Simulation summary

| crystal | space group | system | theory | remark | result |
|---|---|---|---|---|---|
| w-BN | P6₃mc | (101̄0) in-plane biaxial strain of +1.5%, no out-of-plane cell relaxation | GGA-PBEsol | - | energy relative to the unstrained structure 8.347 meV/atom; half-trace of the in-plane stress tensor (compression negative) 14.85 GPa |
| ZnMgO₂ | Cmmm | -0.8% (001) biaxial strain | GGA-PBE | - | energy relative to the unstrained structure 0.664 meV/atom; half-trace of the in-plane stress tensor (compression negative) -1.043 GPa |
| MoSe₂ | - | two-dimensional (2D) nanosheet, biaxially strained in plane by +1% | LAK | - | energy relative to the unstrained structure 2.547 meV/atom; average in-plane stress (tensile positive) 1.327 N/m |
| Ga₃InSb₄ | Pmm2 | strained +5.4% in shear between [001] and [100] | GGA-PBE | - | energy relative to the unstrained structure 9.087 meV/atom; shear stress σs 1.748 GPa |
| AlGaIn₂SbAs₃ | Pmm2 | under uniaxial strain of -1% in the [010] direction | GGA-PBEsol | - | energy relative to the unstrained structure 0.766 meV/atom; tension-positive uniaxial stress -0.825 GPa |
| BaSrHfSnO6 | Pmmm | -1.6% uniaxial strain along [010] | GGA-PBE | - | energy relative to the unstrained structure 2.650 meV/atom; tension-positive uniaxial stress -3.696 GPa |
| WMoS2Se2 | P-3m1 | +1% uniaxial strain along [1-100] | PBE+D3(BJ) | - | energy relative to the unstrained structure 1.096 meV/atom; tension-positive uniaxial stress 1.999 GPa |
| BaK2S2 | P-3m1 | +1% uniaxial strain along [11-20], other dimensions held | GGA-PBEsol | - | energy relative to the unstrained structure 0.245 meV/atom; tension-positive uniaxial stress 0.485 GPa |
| NbHfCN | R3m | +1.5% (0001) biaxial strain | PET-MAD-S 1.6 (machine-learned potential) | - | energy relative to the unstrained structure 6.776 meV/atom; half-trace of the in-plane stress tensor (compression negative) 6.222 GPa |
| TaNb3N4 | P-6m2 | +1.6% uniaxial strain along [11-20] | PET-MAD-S 1.6 (machine-learned potential) | - | energy relative to the unstrained structure 3.230 meV/atom; tension-positive uniaxial stress 6.169 GPa |
| AlB2-type TaB₂ | - | strained +1.12% in shear between [112̄0] and [11̄00] | PET-MAD-S 1.6 (machine-learned potential) | - | energy relative to the unstrained structure 0.734 meV/atom; shear stress σs 2.255 GPa |
| anatase TiO₂ | - | +2% (001) biaxial strain | GGA-PBE | - | energy relative to the unstrained structure 7.785 meV/atom; half-trace of the in-plane stress tensor (compression negative) 5.348 GPa |
| TiZrBa₂O₆ | P4mm | -3% (001) biaxial strain | PET-MAD-S 1.6 (machine-learned potential) | - | energy relative to the unstrained structure 26.20 meV/atom; half-trace of the in-plane stress tensor (compression negative) -10.22 GPa |
| TaVO5 | Pmn21 | -0.8% biaxial strain in the (010) plane | PET-OMAD-S+D3(BJ) (machine-learned potential) | - | energy relative to the unstrained structure 1.970 meV/atom; half-trace of the in-plane stress tensor (compression negative) -3.008 GPa |
| Ge₃N₄ | P31c | -2.4% (0001) biaxial strain | r²SCAN | - | energy relative to the unstrained structure 17.03 meV/atom; half-trace of the in-plane stress tensor (compression negative) -9.265 GPa |
| AlInZn₃O₆ | R3m | under uniaxial strain of -1.2% in the [11̄00] direction | r²SCAN | - | energy relative to the unstrained structure 0.854 meV/atom; tension-positive uniaxial stress -1.832 GPa |
| Rh5B4 | P63/mmc | -1% uniaxial strain along [11-20] | r²SCAN | - | energy relative to the unstrained structure 0.688 meV/atom; tension-positive uniaxial stress -2.020 GPa |
| L12 GaPt₃ | - | under uniaxial strain of +1.5% in the [001] direction | revTPSS | doubtful | energy relative to the unstrained structure 2.055 meV/atom |
| Co₃Fe₄Mn | Pm | under uniaxial strain of -1.5% in the [001] direction | MEAM (force field) | - | energy relative to the unstrained structure 0.629 meV/atom; tension-positive uniaxial stress -2.112 GPa |
| NiPd₂PtSi₄ | Pm | -2.4% (001) biaxial strain | PET-OMat-S (machine-learned potential) | - | energy relative to the unstrained structure 11.04 meV/atom; half-trace of the in-plane stress tensor (compression negative) -5.252 GPa |
| MnSr₂S₄ | I4/mmm | +1.2% (001) biaxial strain | PET-OMat-S (machine-learned potential) | - | energy relative to the unstrained structure 1.741 meV/atom; half-trace of the in-plane stress tensor (compression negative) 1.000 GPa |
| ZnBeSe₂ | P3m1 | strained +3% in shear between [11̄00] and [0001] | PET-OMat-S (machine-learned potential) | - | energy relative to the unstrained structure 1.901 meV/atom; shear stress σs 0.980 GPa |
| Al8P3As5 | Pm | -2.4% uniaxial strain along [001] | PET-OMat-S (machine-learned potential) | - | energy relative to the unstrained structure 5.189 meV/atom; tension-positive uniaxial stress -3.070 GPa |
| Al₂B₃N₄P | Imm2 | strained +3.38% in shear between [001] and [100] | MACE-MPA-0+D3(BJ) (machine-learned potential) | - | energy relative to the unstrained structure 4.614 meV/atom; shear stress σs 4.995 GPa |
| HfZrAs4 | Pmn21 | -1.5% biaxial strain in the (100) plane | MACE-MPA-0 (machine-learned potential) | - | energy relative to the unstrained structure 5.680 meV/atom; half-trace of the in-plane stress tensor (compression negative) -3.281 GPa |
| Nb₄LiNa₃O₁₂ | C2 | +0.75% (001) biaxial strain | GGA-PBEsol | - | energy relative to the unstrained structure 1.138 meV/atom; half-trace of the in-plane stress tensor (compression negative) 1.806 GPa |
| Ir3Te5Se | Cm | +0.8% biaxial strain in the (010) plane | PET-MAD-S 1.6 (machine-learned potential) | - | energy relative to the unstrained structure 1.500 meV/atom; half-trace of the in-plane stress tensor (compression negative) 1.287 GPa |
| Sc2InGaO6 | P-3m1 | +0.75% uniaxial strain along [0001] | GGA-PBE | - | energy relative to the unstrained structure 0.422 meV/atom; tension-positive uniaxial stress 1.631 GPa |
| BaCaTi2O6 | Imm2 | +1% biaxial strain in the (100) plane | CHGNet 0.3.0 (machine-learned potential) | - | energy relative to the unstrained structure 1.756 meV/atom; half-trace of the in-plane stress tensor (compression negative) 2.145 GPa |
| HfMg₂SiO₆ | R3 | under uniaxial strain of +2.4% in the [0001] direction, other dimensions fixed | GGA-PBE | - | energy relative to the unstrained structure 3.918 meV/atom; tension-positive uniaxial stress 5.413 GPa |
| ferroelectric NaNO₂ | - | under uniaxial strain of +1.6% in the [010] direction | GGA-PBE | - | energy relative to the unstrained structure 0.567 meV/atom; tension-positive uniaxial stress 0.806 GPa |
| Fe4Co3Ni | P4/mmm | +1% uniaxial strain along [110] | MACE-MPA-0 (machine-learned potential) | - | energy relative to the unstrained structure 0.429 meV/atom; tension-positive uniaxial stress 1.161 GPa |